Within rev-vdW-DF2, the band of the umbrella of CH3 bonded to O (3 modes per cell) at the reacting site before the step O-Hf(OMe)3* + H2O → O-Hf(OH)(OMe)2* + MeOH (earlier: Hf(OMe)4 monomer binds at O-H and loses OMe as MeOH) on hydroxylated α-cristobalite SiO2(101) (single silanols, 4.9 OH/nm²) (simulation cell of 1.6 nm²) (remark: not checked against measurements) is found to have an IR band intensity per simulation cell (electric field along the surface normal) of 0.9 km/mol.